| crystal | space group | system | functional | remark | H − H(Fm-3m) [meV atom⁻¹] |
|---|---|---|---|---|---|
| Pb2ZrRuO6 | R3m | pressurized to 8 GPa | revTPSS | doubtful: it includes the strain energy of another functional's geometry | -0.27 |
| Fe3Al | P63/mmc | pressurized to 12 GPa | revTPSS | doubtful: it includes the strain energy of another functional's geometry | 37.31 |